Computed values

crystal	space group	system	functional	result
AgBi2O6P	P21, No. 4	(10-1) facet	r²SCAN+rVV10	surface energy σ 0.61 J m-2
C7Nb2Ti6	P4332, No. 212	-	DFT-r2SCAN	calculated Eg 0.00 eV
KNa11BiNb3O16	C2	-	DFT-r2SCAN	theoretical density 4.20 g/cc; energy above the convex hull of competing phases 17 meV per atom; cohesion energy 4.68 eV atom⁻¹
CoN	P42/mnm, No. 136	(301) facet	DFT-r2SCAN	WF 5.33 eV
AcC9	P-3m1, No. 164	-	r²SCAN+D4	cell volume per atom 10.8 Å^3/atom
Dy2SSe2	Immm, No. 71	-	r²SCAN+rVV10	theoretical density 6.29 g/cc; energy above the convex hull of competing phases 40 meV per atom
AsFe2	Amm2, No. 38	-	DFT-r2SCAN	shear modulus μ 51 GPa; Young's modulus 133 GPa
Mn4ScN5	Immm	(105) surface	DFT-r2SCAN	surface energy σ 1.07 J m-2